Within detailed balance with unit sticking on r2SCAN+rVV10//rev-vdW-DF2, CHCCHCO adsorbed on Al/Ru-terminated RuAl(110) (remark: the same calculation in rev-vdW-DF2 missed its lab check on binding energies; the slab's lower magnetic state isn't used) is found to have a log10 of the rate constant for desorption in s⁻¹ at 200 °C of -30.6, a log10 of the rate constant for desorption in s⁻¹ at 300 °C of -21.8 and a log10 of the rate constant for desorption in s⁻¹ at 400 °C of -15.6.

Within detailed balance with unit sticking on optB88-vdW//rev-vdW-DF2, SiCl<sub>2</sub>F<sub>2</sub> adsorbed on Si-terminated ZrSi<sub>2</sub>(021) (axes c < a < b) (remark: the same calculation in rev-vdW-DF2 missed its lab check on binding energies) is found to have a log10 of the rate constant for desorption in s⁻¹ at 200 °C of 12.4, a log10 of the rate constant for desorption in s⁻¹ at 300 °C of 13.0 and a log10 of the rate constant for desorption in s⁻¹ at 400 °C of 13.3.

AlH2(EtCp) adsorbed on Al-terminated NiAl(100) was studied in detailed balance with unit sticking on optB88-vdW//rev-vdW-DF2 (remark: the same calculation in rev-vdW-DF2 missed its lab check on binding energies; an adsorbate's ring lies on the surface, and has nearly left its metal), where its log10 of the rate constant for desorption in s⁻¹ at 200 °C equals -17.0, its log10 of the rate constant for desorption in s⁻¹ at 300 °C equals -10.4 and its log10 of the rate constant for desorption in s⁻¹ at 400 °C equals -5.8.

Within detailed balance with unit sticking on optB88-vdW//rev-vdW-DF2, CH<sub>3</sub>CCH adsorbed on the Al-terminated Ni<sub>2</sub>Al<sub>3</sub>(10-11) surface (remark: the same calculation in rev-vdW-DF2 missed its lab check on binding energies) is found to have a log10 of the rate constant for desorption in s⁻¹ at 200 °C of -10.8, a log10 of the rate constant for desorption in s⁻¹ at 300 °C of -5.9 and a log10 of the rate constant for desorption in s⁻¹ at 400 °C of -2.4.

SiHF3 adsorbed on Rh(100) was studied in detailed balance with unit sticking on rev-vdW-DF2 (remark: this method missed its lab check on binding energies; some starts fell apart, so it may be short-lived), where its log10 of the rate constant for desorption in s⁻¹ at 200 °C equals 13.4, its log10 of the rate constant for desorption in s⁻¹ at 300 °C equals 13.5 and its log10 of the rate constant for desorption in s⁻¹ at 400 °C equals 13.6.

adsorbed AlCl3 on the Al/Cu-terminated (001) facet of the η2 phase of CuAl (lattice parameters a > c > b) was studied in detailed balance with unit sticking on RPBE//rev-vdW-DF2 (remark: the same calculation in rev-vdW-DF2 missed its lab check on binding energies), where its log10 of the rate constant for desorption in s⁻¹ at 200 °C equals 2.2, its log10 of the rate constant for desorption in s⁻¹ at 300 °C equals 4.6 and its log10 of the rate constant for desorption in s⁻¹ at 400 °C equals 6.3.

Ti(CH<sub>3</sub>CH(CH<sub>3</sub>)O)4 on Si/Ti-terminated Ti<sub>5</sub>Si<sub>3</sub>(0001) was studied in detailed balance with unit sticking on optB88-vdW//rev-vdW-DF2 (remark: the same calculation in rev-vdW-DF2 missed its lab check on binding energies), where its log10 of the rate constant for desorption in s⁻¹ at 200 °C equals -18.6, its log10 of the rate constant for desorption in s⁻¹ at 300 °C equals -11.4 and its log10 of the rate constant for desorption in s⁻¹ at 400 °C equals -6.4.

Within detailed balance with unit sticking on rev-vdW-DF2, W(C<sub>6</sub>H<sub>6</sub>)<sub>2</sub> on Si-terminated tetragonal WSi<sub>2</sub>(112) (remark: this method missed its lab check on binding energies) is found to have a log10 of the rate constant for desorption in s⁻¹ at 200 °C of 5.2 and a log10 of the rate constant for desorption in s⁻¹ at 300 °C of 7.3.

Within detailed balance with unit sticking on RPBE//rev-vdW-DF2, AlH(CH3)2 adsorbed on Al/Cu-terminated θ-CuAl2(101) (remark: the same calculation in rev-vdW-DF2 missed its lab check on binding energies) is found to have a log10 of the rate constant for desorption in s⁻¹ at 200 °C of 9.6, a log10 of the rate constant for desorption in s⁻¹ at 300 °C of 10.8 and a log10 of the rate constant for desorption in s⁻¹ at 400 °C of 11.7.

SiCl<sub>3</sub>N(CH<sub>3</sub>)<sub>2</sub> adsorbed on the (010) surface of NiSi with mixed Ni/Si termination (lattice parameters b < a < c) was studied in detailed balance with unit sticking on optB88-vdW//rev-vdW-DF2 (remark: the same calculation in rev-vdW-DF2 missed its lab check on binding energies), where its log10 of the rate constant for desorption in s⁻¹ at 200 °C equals 9.4, its log10 of the rate constant for desorption in s⁻¹ at 300 °C equals 10.8 and its log10 of the rate constant for desorption in s⁻¹ at 400 °C equals 11.7.

AlBrCl<sub>2</sub> on the Al-terminated (110) surface of D0₂₃ ZrAl<sub>3</sub> was studied in detailed balance with unit sticking on RPBE//rev-vdW-DF2 (remark: the same calculation in rev-vdW-DF2 missed its lab check on binding energies), where its log10 of the rate constant for desorption in s⁻¹ at 200 °C equals 3.0, its log10 of the rate constant for desorption in s⁻¹ at 300 °C equals 5.4 and its log10 of the rate constant for desorption in s⁻¹ at 400 °C equals 7.1.